Computed values

crystal, symmetry, method, density of states within about 0.2 eV of the Fermi level [states/eV per atom], shear modulus (Hill average) [GPa], Young's modulus (Hill average) [GPa], Poisson's ratio (Hill average), longitudinal speed of sound in a polycrystal [km/s], transverse speed of sound in a polycrystal [km/s]
AgAl3Sc4, Pmmm, DFT-PBEsol, 0.696, 39.85, 103.2, 0.295, 5.837, 3.148